Simulation summary

When chlorine at the coincidence-lattice interface of molybdenum (110) with the nitrogen-terminated (111) face of TiN (most stable site, one solute atom per 0.98 nm², matched at 14:13 surface cells, rotated by 0.8°, TiN strained by 0.2% and -2.7%) is calculated with DFT-r2SCAN (remark: an idealized interface, with no sites tried inside the TiN), the shortest Cl–Mo interatomic distance involving the solute is 2.36 Å, the shortest Cl–N interatomic distance involving the solute is 2.62 Å, the Bader charge on the Cl solute atom is -0.73 e and the Cl solute Voronoi volume is 14.8 Å³.